[rev-vdW-DF2] Rh in Fm-3m: nearest-neighbour Rh-Rh distance = 2.695 angstrom